Within r2SCAN+rVV10 on rescaled rev-vdW-DF2 geometries, substitutional Pd at the Mo site 1.1 Å below the Si-terminated (112) surface of tetragonal MoSi2 (remark: the same calculation in rev-vdW-DF2 missed its lab check on pure metals; metastable, as a structure with a displaced host atom lies lower) is found to have an E_sub (Pd replacing Mo, solid Pd and Mo as references) of 1.04 eV and a ΔE_seg (this site minus the equivalent site at 5.0 Å depth) of -0.95 eV.
the Pt_Si defect in the first atomic layer of Si-terminated t-WSi2(112) was studied in r2SCAN+rVV10 on rescaled rev-vdW-DF2 geometries (remark: the same calculation in rev-vdW-DF2 missed its lab check on pure metals; metastable, as the impurity lies lower away from the site), where its E_sub (Pt replacing Si, solid Pt and Si as references) equals 0.35 eV and its ΔE_seg (this site minus the equivalent site at 4.4 Å depth) equals -1.77 eV.